Calculated properties

a mean-field microkinetic model on rev-vdW-DF2 (worse than guessing on published processes) predicts that thermal ALD of Ru on Ru(0001) from Ru(C2H5)Cp(CO)2, then O2, then NH3 (doses: 10 Pa for 2 s then 100 Pa for 10 s then 100 Pa for 10 s, with 5 s purges) (remark: this model missed its lab check; the model has no sink for the precursor's carbon, so any that stays limits growth; rests on which adsorbates are assumed to crowd each other; the precursor may go on decomposing, so the real window may end far lower; the film may be impure) has a lowest temperature of the ALD window (scanned from 50 to 400 °C) of 225 °C. a mean-field microkinetic model on optB88-vdW//rev-vdW-DF2 (worse than guessing on published processes) gives thermal ALD growth of Ir on Ir(111) from alternating pulses of [Ir(Me-amd)(CO)₂] and NH₃ (doses: 10 Pa for 2 s then 100 Pa for 10 s, with 5 s purges, Me-amd: N,N'-dimethylacetamidinate) (remark: this model missed its lab check; the model has no sink for the precursor's carbon, so any that stays limits growth; near this end, growth that counts as self-limited may still rise with the dose) a lowest temperature of the ALD window (scanned from 50 to 400 °C) of 275 °C. a mean-field microkinetic model on r2SCAN+rVV10//rev-vdW-DF2 (worse than guessing on published processes) gives thermal atomic layer deposition of rhodium on Rh(111) from rhodium acetylacetonate (Rh(acac)3) and N₂O (doses: 10 Pa for 2 s then 100 Pa for 10 s, with 5 s purges, acac: acetylacetonate) (remark: this model missed its lab check; the model has no sink for the precursor's carbon, so any that stays limits growth; the slab's lower magnetic state isn't used) a lowest temperature of the ALD window (scanned from 50 to 400 °C) of 300 °C. a mean-field microkinetic model on rev-vdW-DF2 (worse than guessing on published processes) predicts that CoSi₂ growth on the Si-terminated CoSi₂(111) surface by thermal ALD with sequential pulses of the TMEDA adduct of CoCl₂ and then SiH₄ (doses: 10 Pa for 2 s then 100 Pa for 10 s, with 5 s purges, tmeda: tetramethylethylenediamine) (remark: this model missed its lab check; growth from the precursor alone may be false; the precursor already loosens a ligand as it lands; the model has no sink for the precursor's carbon, so any that stays limits growth; some by-products' volatility is assumed; saturation is unsure, as dense layers rebuild the surface; the precursor may go on decomposing, so the real window may end far lower; a dose's limit may be the assumed depth at some temperatures) has a lowest temperature of the ALD window (scanned from 50 to 400 °C) of 75 °C. a mean-field microkinetic model on r2SCAN+rVV10//rev-vdW-DF2 (worse than guessing on published processes) gives thermal ALD of Ni2Si on Ni-terminated δ-Ni2Si(100) (axes b < a < c) from Ni(iPr-dad)2, then SiHCl3, then H2 (doses: 10 Pa for 2 s then 100 Pa for 10 s then 100 Pa for 10 s, with 5 s purges, iPr-dad: 1,4-diisopropyl-1,4-diazabutadiene) (remark: this model missed its lab check; growth from the precursor alone may be false; the model has no sink for the precursor's carbon, so any that stays limits growth; some by-products' volatility is assumed; a dose's limit may be the assumed depth at some temperatures; near this end, growth that counts as self-limited may still rise with the dose) a lowest temperature of the ALD window (scanned from 50 to 400 °C) of 400 °C. a mean-field microkinetic model on rev-vdW-DF2 (worse than guessing on published processes) predicts that the thermal ALD cycle MoCl₄ → purge → SiH₄ → purge for MoSi₂ on Si-terminated MoSi₂(112) of the tetragonal phase (doses: 10 Pa for 2 s then 100 Pa for 10 s, with 5 s purges) (remark: this model missed its lab check; some by-products' volatility is assumed; saturation is unsure, as dense layers rebuild the surface; rests on which adsorbates are assumed to crowd each other; the precursor may go on decomposing, so the real window may end far lower; the film may be impure; a dose's limit may be the assumed depth at some temperatures) has a lowest temperature of the ALD window (scanned from 50 to 400 °C) of 325 °C and a highest temperature of the ALD window (scanned from 50 to 400 °C) of 400 °C. a mean-field microkinetic model on rev-vdW-DF2 (worse than guessing on published processes) predicts that molybdenum thermal ALD on the Mo(321) surface by alternating MoCl₄ and Si₂H₆ pulses (doses: 10 Pa for 2 s then 100 Pa for 10 s, with 5 s purges) (remark: this model missed its lab check; every site acts as a step edge in the model; some by-products' volatility is assumed; the precursor may go on decomposing, so the real window may end far lower; the film may be impure; by-products leave only because the model's crowding weakens their binding) has a lowest temperature of the ALD window (scanned from 50 to 400 °C) of 300 °C and a highest temperature of the ALD window (scanned from 50 to 400 °C) of 400 °C. a mean-field microkinetic model on optB88-vdW//rev-vdW-DF2 (worse than guessing on published processes) predicts that thermal ALD of TaSi2 on Si-terminated TaSi2(10-12) from TaBr5, then SiH4 (doses: 10 Pa for 2 s then 100 Pa for 10 s, with 5 s purges) (remark: this model missed its lab check; some by-products' volatility is assumed; saturation is unsure, as dense layers rebuild the surface; a dose's limit may be the assumed depth at some temperatures; near this end, the outcome rests on a by-product's vapour pressure, which is very unsure) has a lowest temperature of the ALD window (scanned from 50 to 400 °C) of 225 °C. a mean-field microkinetic model on optB88-vdW//rev-vdW-DF2 (worse than guessing on published processes) gives thermal atomic layer deposition of TiSi₂ on the Si-terminated (021) surface of C49-phase TiSi₂ (lattice parameters a < c < b) using TiI₄ followed by SiH₄ (doses: 10 Pa for 2 s then 100 Pa for 10 s, with 5 s purges) (remark: this model missed its lab check; some by-products' volatility is assumed) a lowest temperature of the ALD window (scanned from 50 to 400 °C) of 225 °C and a highest temperature of the ALD window (scanned from 50 to 400 °C) of 400 °C. a mean-field microkinetic model on rev-vdW-DF2 (worse than guessing on published processes) gives thermal ALD, film: Mo₃Si, starting surface: Mo₃Si(110), Si-terminated, pulse sequence: MoI₄, SiHCl₃, H₂ (doses: 10 Pa for 2 s then 100 Pa for 10 s then 100 Pa for 10 s, with 5 s purges) (remark: this model missed its lab check; growth from the precursor alone may be false; whether it grows is reversed if a metal atom can join or leave the film with one halogen; rests on which adsorbates are assumed to crowd each other; the precursor may go on decomposing, so the real window may end far lower; the film may be impure; a dose's limit may be the assumed depth at some temperatures; near this end, growth may be false, as a reactant would probably just condense) a lowest temperature of the ALD window (scanned from 50 to 400 °C) of 100 °C. a mean-field microkinetic model on r2SCAN+rVV10//rev-vdW-DF2 (worse than guessing on published processes) predicts that thermal ALD of RhSi on Si-terminated MnP-type RhSi(011) (b < a < c) using [RhCl(PF₃)₂]2 followed by SiH₄ (doses: 10 Pa for 2 s then 100 Pa for 10 s, with 5 s purges) (remark: this model missed its lab check; growth from the precursor alone may be false; some by-products' volatility is assumed; saturation is unsure, as dense layers rebuild the surface; a dose's limit may be the assumed depth at some temperatures) has a lowest temperature of the ALD window (scanned from 50 to 400 °C) of 375 °C and a highest temperature of the ALD window (scanned from 50 to 400 °C) of 400 °C. a mean-field microkinetic model on rev-vdW-DF2 (worse than guessing on published processes) predicts that thermal ALD of CoAl on Al/Co-terminated CoAl(110) using sequential pulses of Co(iPr-dad)2, AlI₃ and H₂ (doses: 10 Pa for 2 s then 100 Pa for 10 s then 100 Pa for 10 s, with 5 s purges, iPr-dad: 1,4-diisopropyl-1,4-diazabutadiene) (remark: this model missed its lab check; the model has no sink for the precursor's carbon, so any that stays limits growth; rests on which adsorbates are assumed to crowd each other; the precursor may go on decomposing, so the real window may end far lower; the film may be impure; by-products leave only because the model's crowding weakens their binding) has a lowest temperature of the ALD window (scanned from 50 to 400 °C) of 400 °C. a mean-field microkinetic model on rev-vdW-DF2 (worse than guessing on published processes) predicts that thermal ALD of IrSi on Si-terminated IrSi(011) (b < a < c setting) using IrF₆ followed by SiH₃CH₃ (doses: 10 Pa for 2 s then 100 Pa for 10 s, with 5 s purges) (remark: this model missed its lab check; depends on steps whose barriers are unknown; some by-products' volatility is assumed; saturation is unsure, as dense layers rebuild the surface; rests on which adsorbates are assumed to crowd each other; the film may be impure; by-products leave only because the model's crowding weakens their binding; a dose's limit may be the assumed depth at some temperatures) has a lowest temperature of the ALD window (scanned from 50 to 400 °C) of 300 °C and a highest temperature of the ALD window (scanned from 50 to 400 °C) of 300 °C.